Simulation summary

## HfZrO4 (Pc), Au on Hf's site, polar orthorhombic phase, Hf and Zr in alternate (001) planes, charge 0, spin 1/2, about C1 symmetry, nucleus: O with 2 Zr at 2.06 to 2.13 Å and 1 Au at 2.20 Å, with the most spin
DD-PBE0 on HSE06 geometries results
¹⁷O A_iso: -65.3 MHz
anisotropic ¹⁷O hyperfine coupling constant b (A∥ = a + 2b): -71.5 MHz
quadrupolar coupling constant χ of oxygen-17: -9.02 MHz
net spin within the atom's Voronoi cell: 0.434 electrons

## clean monoclinic ZrO₂(1̄11), reaction Zr(NMe2)4 → Zr(NMe2)3* + NMe2* (dissociative adsorption), in-plane supercell area of 1.33 nm²
r²SCAN+rVV10 results
remark: other bonds change too; the saddle covers only a later part of the step; charges from the smooth valence density
total Bader charge of the atoms that came from the gas, at the transition state: 0.05 e

## reaction of TaO(OH)₂–OTaO(OH)₂ (model compound for Ta₂O₅) with HF and the H₃O⁺ ion that cleaves the Ta–O linkage in water, 3 additional explicit water molecules, 1 M preassociated etchant, incoming ligand binds to the metal first
ωB97M-V/SMD//B3LYP-D4 results
remark: this method missed its lab check; includes the metal's uptake of water; the metal may hold too few waters; forms with a further bridge, which can be much lower, were left out
complexation free energy at 25 °C (reactant complex minus separated reactants): -119.5 kJ/mol

## germanium (Ge), interstitial Mn, at the measured lattice, charge +2, spin 5/2, about Td symmetry, nucleus: Ge with 4 Ge at 2.44 to 2.45 Å, 5.02 Å from the atom with the most spin, mean of 4 alike
HSE results
remark: the isotropic part lacks core polarization
isotropic ⁷³Ge hyperfine constant: -1.16 MHz
b(⁷³Ge) (hyperfine tensor with A∥ = a + 2b): -0.20 MHz

## parallel heterobilayer of MgBr₂ on HfSe₂ in the AbC CaB stacking, stacking order: bottom → top, anions: uppercase, in-plane lattices: strained to match
r²SCAN+rVV10 results
remark: not checked against measurements
bilayer energy minus that of the AbC AbC stacking sequence: 61.52 meV per unit cell
van der Waals gap (distance between facing atomic planes): 3.831 Å
ΔV (top vacuum − bottom vacuum): 84.2 mV

## vitreous Y₂O₃, one Ar atom, at one cell's bottleneck, in a ring of 5 Y and 5 O atoms, centred 1.91 Å from the nearest atom of the undisturbed glass, closest contact Ar to O 2.38 Å, at the transition state
r²SCAN+rVV10 results
remark: a learned potential made the glass; bonds of the glass change
argon partial charge from Bader analysis: -0.06 e
greatest distance moved by any atom of the glass: 0.55 Å
glass strain energy: 1.17 eV

## complex between the products RhBr(CO)₂ and CH₃CHCH₂ of the gas-phase Rh(CH₂CHCH₂)(CO)₂ + HBr protolysis, 2S+1 = 1
r²SCAN-D4//ωB97X-D3(BJ) results
remark: not checked against measurements
H(298 K) − ΣH(free reactants, 298 K): -108.4 kJ/mol

## aluminum nitride (AlN), complex of Zr at the Al position and interstitial H, charge +1, spin 1/2, about Cs symmetry, nucleus: N with 4 Al at 1.89 to 1.90 Å, 2.29 Å from the atom with the most spin
r²SCAN on HSE06 geometries results
remark: this charge is never the stable one
e²Qq/h (¹⁴N): -0.10 MHz
net spin within the atom's Voronoi cell: 0.069 electrons

## dinickel silicide (Ni₂Si) (No. 62), freestanding [010]-oriented nanowire, 1.05 nm in diameter,, 30-atom Ni₂₀Si₁₀ repeat unit
PBEsol on rescaled r²SCAN geometries results
remark: functionals differ widely on its moments; its moments gain little, and may vanish with more k-points
electronic density of states at the Fermi energy, N(EF): 0.694 states/(eV atom)

## hexagonal La2O3 (P-3m1), C on La's site, net spin 1 μB at charge -4 and 0 μB at charge -5
r²SCAN results
remark: the same atoms are lower as another defect; an unsure charge correction; this method missed its lab check
transition level ε(-4/-5) measured from the VBM: 3.63 eV
transition level ε(-4/-5) measured down from the CBM: 0.60 eV

## sinoite (disilicon dinitride oxide), complex of C at the N position and an O-on-N antisite, charge +1, spin 1/2, about C1 symmetry, nucleus: C with 3 Si at 1.79 to 1.82 Å, part of the defect and with the most spin
r²SCAN on HSE06 geometries results
net spin within the atom's Voronoi cell: 0.785 electrons

## Ca/Ta co-substituted Pca2₁ Hf₀.₅Zr₀.₅O₂ (Ca on 3.12% of cation sites, Ta on 6.25% of cation sites), fully relaxed, single Zr₁₅Hf₁₄Ta₂CaO₆₄ SQS
GGA-PBEsol results
remark: not checked against measurements
K_VRH: 209 GPa
shear modulus (Voigt–Reuss–Hill average): 106 GPa

## fivefold-coordinated site on the α-AlF₃ (011̄2) surface, ligand transfer F* + SiCl(CH3)3 → Cl* + SiF(CH3)3, which hands Cl to a top Al atom (originally bonded to 5 F), surface area of 1.92 nm² per cell
RPBE//r²SCAN+rVV10 results
remark: not checked against measurements
E(most strongly bound state found) − E(separated reactants): -0.61 eV

## S at the coincidence interface of Ru(0001) with bcc Ta(110), substituting for Ru 0.7 Å from the interface plane, one solute atom per 0.76 nm², matched at 6:5 surface cells, rotated by 19.5°, Ta strained by 0.2% and -1.8%
r²SCAN results
remark: not checked against measurements; an idealized interface, with no sites tried inside the Ta
solute binding energy relative to a substitutional site in bulk Ru, negative if bound: -1.19 eV

## decomposition of SiBr₂Cl* to SiBrCl* and Br* on the Sc/Si-terminated (010) surface of ScSi indexed with c < a < b
harmonic transition-state theory on optB88-vdW//rev-vdW-DF2 results
remark: the same calculation in rev-vdW-DF2 missed its lab check on barriers; the saddle has no imaginary mode on a rigid slab; the barrier may be too low, as DFT didn't follow the whole path
log10 kf(200 °C) in s⁻¹: 12.3
log10 kf(300 °C) in s⁻¹: 12.3
log10 kf(400 °C) in s⁻¹: 12.3
log10 of the reverse rate constant in s⁻¹ at 300 °C, per site at unit coverages: 0.7

## RuAl (CsCl prototype) with Al replaced by Ru at the Σ5 [001](210) STGB, boundary loaded with 2.51 solute atoms per nm²
PBEsol + Landauer transport results
remark: the same calculation in r2SCAN missed its lab check on pure metals' clean boundaries; the functionals differ on the solute's moment; may not be converged; its magnetic state is unsure
solute contribution to the specific grain boundary resistance: 0.15 fΩ m²
RA: 1.85 fΩ m²
average electron reflection coefficient: 71.2 %
Landauer conductance per unit area: 0.3855 ×10¹⁵ S/m²